First-principles data

compound; symmetry; case; functional; remark; result
reaction MoH2Cp2(g) + 4 CH3OH(g) → Mo(s) + 5 C2H4(g) + 4 HCHO(g); -; -; ωB97M-V with measured sublimation enthalpies; this method missed its lab check; reaction enthalpy at 298 K 3.52 eV
bare Si(100), with buckled dimers (p(2×2)); -; Cl atom (bonded to Si of the surface) of the adsorbed product of the step SiMe3Cl → SiMe3* + Cl*, coverage 0.85 per nm²; r2SCAN on r2SCAN+rVV10 geometries; the product may have lower forms; "atoms-in-molecules (AIM) charge on Cl in the ground state -0.77 e; Cl Bader charge (core-hole state, incl. hole charge) -0.04 e; gain in QTAIM electron population of the adsorbate due to the core hole (exaggerates the charge transfer) 0.18"
a-InGaZnO4 (6.9 OH/nm²); -; "reaction [C6H6N]* + Hf(NMe2)4 → NMe2* + [C6H6N]Hf(NMe2)3 (Hf(NMe2)4 = tetrakis(dimethylamido)hafnium) at a full inhibitor layer of aniline (bound by aniline + OH* → C6H6N* + H2O; 4.3 per nm²), less one molecule per cell,, 1.16 nm² supercell"; optB88-vdW//r2SCAN+rVV10; "not checked against measurements; may be too low, as electrons probably enter the slab's coarsely sampled conduction band; one patch of a glass that a learned potential made; the slab has a lower form"; "energy of the transition state with respect to the separated reactants 1.36 eV; E_a from the adsorbed state 2.53 eV; reaction energy from the separated reactants to the adsorbed products -0.18 eV; reaction energy from the separated reactants to the separated products 0.45 eV"
the gas-phase reaction MoCp(CO)2(NO) → Mo(CO)2(NO) + Cp; -; -; a collision-limit estimate on ωB97M-V//PBE0-D3(BJ) with Lindemann falloff; "not checked against measurements; unsure, as CCSD(T) disagrees"; log10 of the upper-bound first-order rate constant (s⁻¹) at 300 °C under 100 Pa of N2 -24.8
Rh; #225; chlorine interstitial at an edge dislocation with Burgers vector b = 1/2⟨110⟩, Burgers vector b = 1/2⟨110⟩, ξ = ⟨112⟩, glide on (111), linear defect density of 1 per 9.3 Å; r2SCAN on PBEsol geometries; this method missed its lab check in other metals; defect–dislocation interaction energy, with attraction counted as positive 3.73 eV
single Mo atom on free-standing ML 1T-TiS2 with a top-bottom S vacancy pair at the shortest possible separation; -; -; HSE06+rVV10 on r2SCAN+rVV10 geometries; "not checked against measurements; the empty opening is metastable; a trap on the path costs more to leave; assumes that the spin changes freely"; energy barrier for passing through the monolayer from the landing site 0.84 eV
H3PO4-induced Ge-Ge bond breaking in Ge(GeH3)(OH)2-GeH3 (a germanium cluster model) in water; -; explicit solvation by 3 further H2O, 1 mol dm⁻³ etchant, by an associative mechanism; ωB97M-V/SMD//B3LYP-D4; "this method missed its lab check; ωB97M-V's barriers for Ge and SiGe are far above those from measured etch rates"; "ΔG‡(25 °C, largest rise from reactants or any earlier minimum) 143.1 kJ/mol; log10 of the Eyring rate constant per bond (s⁻¹) at 25 °C and 1 M etchant -12.3; base-10 logarithm of the second-order rate constant per bond in L/(mol·s) from the Eyring equation at 25 °C and infinite dilution -12.3"
monoclinic HfO2; -; point defect Fe_i; HSE06 hybrid DFT; "a lower state may be missing; a charge may not be stable; the carriers may be the host's own; this method missed its lab check"; highest stable charge q 4 e
Al3Sc; #221; interstitial fluorine (F_i) diffusion, at 1 bar F2, assuming a dilute solution and no compound formation; RPBE + harmonic transition-state theory on rescaled r2SCAN geometries and vibrations; "not checked against measurements; beyond the dilute limit, so only a formal value"; "log₁₀[Φ/(atoms m⁻¹ s⁻¹)] at 100 °C 33.2; log₁₀[Φ/(atoms m⁻¹ s⁻¹)] at 400 °C 26.7; log₁₀[Φ/(atoms m⁻¹ s⁻¹)] at 800 °C 23.8"
the gas-phase dissociative electron attachment e⁻ + CF2ICF2I → CF2ICF2 + I⁻; -; parent molecule: tetrafluoro-1,2-diiodoethane; PBE0-D3(BJ)//ωB97X-D3(BJ); not checked against measurements; thermochemical threshold at 0 K -0.91 eV
the gas-phase dissociation AlH2(OEt) → AlH2 + OEt; -; -; r2SCAN-D4//ωB97X-D3(BJ); "not checked against measurements; a structure keeps a stray imaginary mode"; energy required to break the bond at T = 0 K 4.63 eV
a-Al2O3 (7.2 OH/nm²); -; "reaction O-H* + Ru(EtCp)2 → O-Ru(EtCp)* + EtCpH (Ru(EtCp)2 = bis(ethylcyclopentadienyl)ruthenium) at a full inhibitor layer of (dimethylamino)trimethylsilane (bound by SiMe3(NMe2) + H* → SiC3H9* + C2H7N; 2.7 per nm²), 1.11 nm² supercell"; optB88-vdW//r2SCAN+rVV10; "not checked against measurements; a higher saddle may lie on the way; from a constrained structure, not a true saddle; one patch of a glass that a learned potential made; the slab has a lower form"; "energy of the transition state with respect to the separated reactants 2.43 eV; E_a from the adsorbed state 3.49 eV; change in transition-state energy due to the inhibitor (inhibited − uninhibited, most favorable site on each) 1.90 eV"
HBr on Mo/N-terminated β-Mo2N(001); -; -; detailed balance with unit sticking on optB88-vdW//rev-vdW-DF2; "the same calculation in rev-vdW-DF2 missed its lab check on binding energies; some starts fell apart, so it may be short-lived"; "base-10 logarithm of the desorption rate constant in s⁻¹ at 200 °C 8.9; base-10 logarithm of the desorption rate constant in s⁻¹ at 300 °C 9.8; base-10 logarithm of the desorption rate constant in s⁻¹ at 400 °C 10.5"
substrate-free ZrO2 film with a thickness of 8 cation layers, cut parallel to the (011) plane of the polar Pca21 crystal; -; polar direction c, O exchanged for NH at a coverage of 1 per 38 Å² per face, face signs follow the as-cut polarization; one-shot HSE06 on r2SCAN+rVV10 orbitals and geometries; not checked against measurements; ΔE_bulk of the parent phase relative to the m-phase (P21/c) 62.4 meV per cation
amorphous Ga-Zn mixed oxide with a molar Ga-to-Zn ratio of 5:1; -; "Zn atom (neighbours O at 2.01, 2.01 and 2.15 Å; H at 1.68 Å; nearest metal Ga at 3.06 Å; 1.68 Å from the defect) at interstitial H (charge -1; as H on metal; nearest metals Zn at 1.7 Å, Ga at 1.7 Å, Zn at 3.1 Å, Ga at 3.2 Å and Zn at 3.2 Å)"; HSE06 on r2SCAN geometries; "such values missed their lab check; a learned potential made the glass; usually not the lowest form at this charge; includes a lasting rearrangement of the glass"; "nuclear quadrupole coupling constant C_Q of ⁶⁷Zn -19.0 MHz; EFG asymmetry parameter η 0.88"
gaseous WCp(CO)2(NO)⁻; -; doublet, anion of: dicarbonyl(cyclopentadienyl)(nitrosyl)tungsten; ωB97X-D3(BJ); -; angle at W between the Cp ring center and N 121 °